Calculated properties

Calculations on a surface F atom (bonded to Hf; 1.8 Å below the adsorbate-free surface's top heavy atom) beside intact adsorbed ZnEt2 on F-terminated amorphous HfO2 (6.7 F nm⁻²) (θ = 0.84 nm⁻²) with r2SCAN+rVV10 (remark: one small patch, and a learned potential made the glass; the surface is metastable, as it has a lower form; a bond of the surface opens) yield a bond length F-Hf of 1.98 Å.